Simulation summary

| crystal | system | functional | remark | energy change on moving the solute from a substitutional site in bulk Rh to the most stable segregation site [eV] |
|---|---|---|---|---|
| Co at the Σ7 (321)[-111] symmetric tilt grain boundary in fcc Rh | one solute atom per 0.81 nm² | r²SCAN | this method missed its lab check | -0.22 |